Ca2Pt7AlAs3 (calcium platinum aluminum arsenide) [I-4m2] / r2SCAN meta-GGA / specific surface energy of the easiest face in its most favourable termination 1.04 J m⁻² / Φ (lowest-energy face, lowest-energy termination) 4.60 eV
Zr5N3 (zirconium nitride) [C2/c] / r2SCAN meta-GGA / specific surface energy of the easiest face in its most favourable termination 1.82 J m⁻² / Φ (lowest-energy face, lowest-energy termination) 3.77 eV
Mn-Ni compound Mn2Ni [Immm] / r2SCAN+rVV10 / specific surface energy of the easiest face in its most favourable termination 1.91 J m⁻² / Φ (lowest-energy face, lowest-energy termination) 4.70 eV
U-Pt-In compound U2Pt2In [P4/mbm] / r2SCAN meta-GGA / specific surface energy of the easiest face in its most favourable termination 1.13 J m⁻²
LaMgPdSi2 (lanthanum magnesium palladium silicide) [P4/nmm] / r2SCAN meta-GGA / specific surface energy of the easiest face in its most favourable termination 1.10 J m⁻²
HfWSi (hafnium tungsten silicide) [Pnma] / r2SCAN meta-GGA / specific surface energy of the easiest face in its most favourable termination 2.42 J m⁻²
PtTe5 [P2/m] / r2SCAN+rVV10 / specific surface energy of the easiest face in its most favourable termination 0.25 J m⁻² / Φ (lowest-energy face, lowest-energy termination) 4.47 eV
CuSbTe [C2/m] / r2SCAN+rVV10 / specific surface energy of the easiest face in its most favourable termination 0.18 J m⁻² / Φ (lowest-energy face, lowest-energy termination) 4.02 eV
ScTi2O5 (scandium titanium oxide) [C2/c] / r2SCAN meta-GGA / specific surface energy of the easiest face in its most favourable termination 1.17 J m⁻² / Φ (lowest-energy face, lowest-energy termination) 4.31 eV
WGe2 (tungsten germanide) [I4/mmm] / r2SCAN meta-GGA / specific surface energy of the easiest face in its most favourable termination 1.49 J m⁻² / Φ (lowest-energy face, lowest-energy termination) 4.76 eV
ScCoC2 [P4/nmm] / r2SCAN meta-GGA / specific surface energy of the easiest face in its most favourable termination 1.55 J m⁻²